{"formula": "PbZnSe2", "sg": "P63mc", "case": "Ga substituting for Pb, 1 in 8", "xc": "LDA", "remark": "doubtful: it includes the strain energy of another functional's geometry", "energy of substitution [eV]": 0.6}
{"formula": "RbGaBiH", "sg": "No. 156", "xc": "PET-MAD-S 1.6+D3(BJ) (machine-learned potential)", "single-crystal elastic constant C44 [GPa]": 17.30, "ν_VRH": 0.212}
{"formula": "TeS", "sg": "No. 19", "case": "neutral point defect v_S (site 1 of 2), 32-atom cell, S-rich", "xc": "r²SCAN+rVV10", "remark": "doubtful: it includes the strain energy of another functional's geometry", "E_f [eV]": 0.4}
{"formula": "PbMn2I6", "sg": "No. 12", "case": "2D form, 2 layers", "xc": "rVV10", "IP [eV]": 5.7}
{"formula": "Nb6SnS8", "sg": "No. 147", "case": "point defect I_S (6-fold site), 1 in 16", "xc": "PBEsol", "cell parameter a [Å]": 9.592, "unit-cell parameter c [Å]": 3.397, "doped-site bond distance d_avg, averaged over the 6 nearest neighbours [Å]": 2.759, "volume change per atom [%]": 3.881}
{"formula": "ordered Sc2Hf0.5Ti1.5Ir3", "sg": "No. 8", "xc": "r²SCAN", "crystal density [g/cm³]": 10.96, "⟨dNN⟩ [Å]": 2.681, "cell parameter a [Å]": 15.06, "cell parameter along the b axis [Å]": 4.416, "unit-cell parameter c [Å]": 7.649, "∠(a, c) of the conventional cell [°]": 99.76}
{"formula": "V8Ga2C3N3", "sg": "No. 164", "xc": "HSE06", "density of states within about 0.4 eV of the Fermi energy [states/eV per atom]": 0.407}
{"formula": "Ba3Mg6CuAg2In3", "sg": "No. 42", "xc": "PET-OMAD-S (machine-learned potential)", "volume [Å³/atom]": 27}
{"formula": "Y3PdCu2(110) surface", "sg": "No. 123", "case": "4.9 Å film", "xc": "HISS", "theoretical Eg [eV]": 0.0}
{"formula": "ScAgCuIn", "sg": "No. 216", "case": "point defect Pt_Cu, 1 in 8", "xc": "HSE06", "density of states within about 0.4 eV of the Fermi energy [states/eV per atom]": 0.302}
{"formula": "BaMnP2Se8", "sg": "No. 147", "xc": "HSE06", "maximum local spin moment [μB]": 3.806}
{"formula": "Ti3VC2N2(010) surface", "sg": "No. 8", "case": "5.9 Å film", "xc": "HSE06", "density of states within about 0.2 eV of the Fermi energy [states/eV per atom]": 0.373}
{"formula": "KAlTi2O6(100) surface", "sg": "No. 15", "case": "8.4 Å film", "xc": "HSE06", "surface energy σ [J m⁻²]": 1.3}
{"formula": "GaAlNP", "sg": "No. 31", "case": "neutral point defect N_i, 32-atom cell", "xc": "LDA", "remark": "doubtful: the moment doesn't fit the electron count, so bands are partly filled on this k-mesh", "total spin moment per cell [μB]": 0.757, "maximum local spin moment [μB]": 0.420}
{"formula": "CoPd2(100) surface", "sg": "No. 12", "case": "19.4 Å film", "xc": "PET-OMat-S (machine-learned potential)", "surface energy σ [J m⁻²]": 1.8}
{"formula": "Li4BaAs2(10-11) surface", "sg": "No. 166", "case": "11.4 Å film", "xc": "HSE06", "theoretical Eg [eV]": 1.7}